First-principles data

Task: estimate the HSE06 result for Al6P5As (P-4m2).
Answer: theoretical width of the largest electronic gap close to EF 2.121 eV and theoretical occupied-unoccupied gap 2.121 eV

Task: estimate the PET-MAD-S 1.6 (machine-learned potential) result for W2MoGe3Si3 (Cm).
Answer: cell volume per atom 14.2 A^3/atom

Q: What does LDA give for the (11-20) facet of MgCdS2 (P3m1) (4.1 Å film)?
A: The IP is 6.58 eV.

Q: What does PBEsol+D3 give for the (11-20) facet of MgCd2S2Se (P3m1) (6.3 Å film)?
A: The theoretical minimum direct energy gap is 2.173 eV.

Q: What does r2SCAN give for In2GaBAlSb5 (C2)?
A: The formation energy is -0.03 eV per atom.

Task: estimate the PBEsol result for HgZn5S3Se3 (P3m1).
Answer: elastic stiffness coefficient c13 43.87 GPa, elastic stiffness coefficient c33 124.8 GPa and elastic stiffness coefficient c44 23.73 GPa

Q: What does PBE give for Pb5S3Te2 (R-3m)?
A: The theoretical minimum direct energy gap is 0.415 eV.

Q: What does LDA give for LiBiHf2O6 (R3)?
A: The harmonic mean of the directional hole effective masses is 2.109 m_0.

Q: What does HSE03 give for the (110) facet of BN (boron nitride) (F-43m) (9.0 Å film)?
A: The electron affinity is 3.98 eV.
Experiment gives BN (cubic, F-43m) an electron affinity of -0.3 eV.

Q: What does SevenNet-l3i5 (machine-learned potential) give for a neutral phosphorus-on-arsenic antisite defect in Al2PAs (P3m1) (36-atom cell, from the pure elements)?
A: The E_form is -0.28 eV.

Task: estimate the r2SCAN+D4 result for a sheet of In2SeS (P3m1) (4 layers) (remark: doubtful).
Answer: IP 5.76 eV

Task: estimate the PBEsol result for a neutral antimony-on-scandium antisite defect in LaScSb (I4/mmm) (30-atom cell).
Answer: density of states within about 0.4 eV of the Fermi energy 1.174 states/eV per atom

Q: What does PBE give for the (010) facet of HfTiO4 (hafnium titanate) (Pc) (5.0 Å film)?
A: The IP is 7.69 eV.

Q: What does PBEsol give for a neutral Al vacancy (site 1 of 2) in defect chalcopyrite CdAl2S4 (I-4) (35-atom cell, from the pure elements)?
A: The E_form is 5.65 eV.

Task: estimate the PET-OMat-S (machine-learned potential) result for CdAg (P4/mmm) (remark: doubtful: the cell and its end members may not have kept one structure).
Answer: mixing energy relative to Cd and Ag in the Fm-3m structure -68.50 meV/atom

Q: What does PET-OMat-S (machine-learned potential) give for a neutral tantalum monovacancy in TaWMo2N4 (P2/m) (32-atom cell, from the pure elements)?
A: The E_form is 1.76 eV.

Q: What does PBE give for the (010) facet of CaMgSi (calcium magnesium silicide) (Pnma) (4.4 Å film)?
A: The electron affinity is 1.85 eV.

Task: estimate the PBEsol result for the (11-20) facet of Lu2Pt2BiSb (R3m) (9.2 Å film) (remark: doubtful).
Answer: E_vac − EF 3.72 eV

Q: What does LDA give for YAl2Ge2 (P-3m1)?
A: The density of states within about 0.4 eV of the Fermi energy is 0.289 states/eV per atom.

Task: estimate the HSE03 result for the (11-20) facet of Pb4S3Se (R-3m) (4.2 Å film).
Answer: theoretical bandgap 2.15 eV

Task: estimate the vdW-DF-C09 result for a neutral aluminum-on-tantalum antisite defect (site 1 of 3) in TiTa3Al2C2 (P3m1) (32-atom cell, from the pure elements) (remark: doubtful: it includes the strain energy of another functional's geometry).
Answer: E_form 1.97 eV

Task: estimate the PBEsol result for a slab model of the (0001) surface of Ti3In (about 7 Å thick).
Answer: a-axis lattice constant 5.829 Å, average nearest-neighbor distance 2.847 Å and z_max − z_min of the atomic positions 5.018 Å

Q: What does LDA give for the (110) surface of L10 MnGa (P4/mmm) (7.5 Å film)?
A: The density of states within about 0.2 eV of the Fermi energy is 0.654 states/eV per atom, the near-EF spin polarization is 9.27 % and the largest atomic spin magnetic moment is 2.514 μB.

Q: What does SCAN give for boron incorporated on the nitrogen sublattice in Fe3N (triiron nitride) (P6_322) (25% B)?
A: The density of states within about 0.4 eV of the Fermi energy is 0.633 states/eV per atom, the near-EF spin polarization is -47.92 %, the total spin magnetic moment of the cell is 28.74 μB and the largest atomic spin magnetic moment is 2.499 μB.

Q: What does PBE give for the (10-10) facet of Ti2CN (P-3m1) (5.2 Å film)?
A: The E_vac − EF is 2.96 eV.

Task: estimate the PBE result for a neutral titanium-on-hafnium antisite defect (site 3 of 4) in Hf4TiC2N3 (Cm) (30-atom cell).
Answer: density of states within about 0.4 eV of the Fermi energy 0.253 states/eV per atom

Q: What does HSE06@PBE give for the (11-20) surface of GaAl2Sb3 (P3m1) (4.4 Å film)?
A: The IP is 5.35 eV.

Task: estimate the HSE06@PBE result for the (11-20) facet of NaBiSe2 (R3m) (7.4 Å film).
Answer: theoretical bandgap 2.16 eV

Task: estimate the HSE06 result for SnGeSTe (R3m).
Answer: theoretical bandgap 0.39 eV

Task: estimate the PBEsol result for Mn2PtNi (Cmmm).
Answer: density of states within about 0.4 eV of the Fermi energy 0.699 states/eV per atom, near-EF spin polarization -19.50 % and largest atomic spin magnetic moment 3.592 μB

Q: What does PBEsol give for W substituting for Ti in C49 TiSi2 (Cmcm) (25% W)?
A: The density of states within about 0.4 eV of the Fermi energy is 0.400 states/eV per atom.

Task: estimate the PBEsol result for the (111) facet of L12 trinickel silicide (4.0 Å film).
Answer: E_vac − EF 5.04 eV